DFT results

formula & space group & case & method & computed band gap E_g [eV] \\
\hline
MgCd3Zn2S6 & P3m1 & - & hybrid DFT (HSE06) & 2.51 \\
Pd2Pt2Al & I4/mmm & +1% uniaxial strain along [100] & PBEsol+DMFT & 0.00 \\